First-principles data

In2AlGaS2Te2 (#6)
functional: LDA
remark: doubtful: it includes the strain energy of another functional's geometry
enthalpy of formation: -0.41 eV atom⁻¹